Simulation summary

RPBE-D3//r2SCAN+rVV10 gives hexafluoroacetylacetone (enol) adsorbed on fluorinated α-Al2O3(0001), with 15.3 bridging F per nm² (associative (non-dissociative) adsorption at 0.73 nm⁻²) (remark: not checked against measurements) an adsorption energy, negative when adsorption is favourable of -0.37 eV.
PBEsol (partly with r2SCAN force constants) + T-matrix and Boltzmann transport gives P_N in w-AlN (isotropic average, with 1e20 neutral defects per cm³) (remark: the same calculation in r2SCAN missed its lab check) a lattice thermal conductivity at 300 K with a boundary scattering length of 20 nm of 28.2 W m⁻¹ K⁻¹, a lattice thermal conductivity at 300 K with a boundary scattering length of 100 nm of 59.1 W m⁻¹ K⁻¹ and a lattice thermal conductivity at 300 K with a boundary scattering length of 1000 nm of 103 W m⁻¹ K⁻¹.
rev-vdW-DF2//r2SCAN+rVV10 gives the reaction As (adatom) + Si (top layer) → As (top layer) + Si (adatom) (an adatom's exchange into the top layer) on clean Si(001)-2×1 with −1.5% in-plane biaxial strain (A = 2.29 nm² per surface cell) (remark: not checked against measurements) an activation energy E_a of 0.88 eV and a ΔE‡_rev of 0.90 eV.
r2SCAN+rVV10 predicts that dicarbonyl(methylcyclopentadienyl)(nitrosyl)molybdenum adsorbed on a full inhibitor layer of butanethiol (bound by BuSH → C4H9S* + ½ H2; 5.9 per nm²) on Mo(110) (clean surface) (A = 1.54 nm² per cell) has a shortest H···H distance between the molecule and an inhibitor of 2.31 Å, a Δz of the precursor's Mo from the undisturbed layer's top heavy atom, positive above it of 3.6 Å and a net Bader charge of the adsorbed molecule of -0.08 e.